crystal & system & theory & remark & length of the shortest iridium–iridium bond [Å] & largest bond length d(Ir–Ir) [Å] & d(Ir–O_ads) [Å] \\
\hline
bare Ir(111) & surface Ir atom (bonded to 9 Ir, and to O of the adsorbate; 0.1 Å above the adsorbate-free surface's top heavy atom; one of 2 alike) beside the adsorbed product of the step OMe* → H2C=O* + H* (earlier: OMe is adsorbed alone), coverage 0.98 per nm² & r²SCAN+rVV10 & the product may have lower forms & 2.67 & 2.78 & 2.16 \\